Calculated properties

gas-phase reaction SeH(SMe) → Se + MeSH
functional: ωB97M-V//PBE0-D3(BJ)
remark: not checked against measurements
reaction enthalpy ΔHr at T = 298 K: 177.6 kJ/mol
ΔG (298 K, 1 bar): 143 kJ/mol
ΔG (500 K, 1 bar): 119 kJ/mol
ΔG (700 K, 1 bar): 96 kJ/mol

gas-phase formation of Pt(CH3)Cl(CO)2 and CH4 from Pt(CH3)2(CO)2 and HCl by protonolysis
functional: CCSD(T)//ωB97X-D3(BJ)
remark: the same calculation in ωB97M-V missed its lab check on transition metals' reaction enthalpies
enthalpy change of the reaction at 298 K: -96.7 kJ/mol

gas-phase reaction Rh(EtCp)(cod) → Rh(cyclo[C(CH2)CHCHCHCH])(cod) + CH3, cod: 1,5-cyclooctadiene
functional: rev-vdW-DF2//PBE0-D3(BJ)
remark: not checked against measurements
reaction enthalpy ΔrH at T = 298 K: 311.8 kJ/mol

gas-phase reaction Al(Me-amd)I2 → Al(CH3NC(CH3)NCH2)I2 + H, Me-amd: N,N'-dimethylacetamidinate
functional: r²SCAN+rVV10//PBE0-D3(BJ)
remark: not checked against measurements
reaction enthalpy ΔrH at T = 298 K: 348.7 kJ/mol

gas-phase reaction MoO2I2 → MoOI2 + O
functional: CCSD(T)//PBE0-D3(BJ)
remark: not checked against measurements
reaction enthalpy ΔrH at T = 298 K: 585.9 kJ/mol

gas-phase reaction WF6 + SiH3OSiOSiH3 → W(SiF(OSiH3)2)F5, second reactant: a molecular model of a twofold Si, which is a silylene; surface modeled: silica
functional: ωB97M-V//ωB97X-D3(BJ)
remark: not checked against measurements
enthalpy change of the reaction at 298 K: -131.5 kJ/mol
Gibbs free energy of the products relative to the reactants at 100 °C and 1 bar: -70.4 kJ/mol
Gibbs free energy of the products relative to the reactants at 200 °C and 1 bar: -52.9 kJ/mol
Gibbs free energy of the products relative to the reactants at 300 °C and 1 bar: -35.4 kJ/mol
Gibbs free energy of the products relative to the reactants at 400 °C and 1 bar: -17.9 kJ/mol

SiH2I2 + SiH2Cl2 → SiHClI2 + SiH3Cl (gas-phase ligand exchange)
functional: CCSD(T)//ωB97X-D3(BJ)
remark: not checked against measurements
enthalpy change of the reaction at 298 K: 5.8 kJ/mol

the gas-phase reaction Mo(OEt)5 → MoH(OEt)4 + MeCHO
functional: ωB97M(2)//PBE0-D3(BJ)
remark: not checked against measurements
reaction enthalpy ΔHr at T = 298 K: 177.5 kJ/mol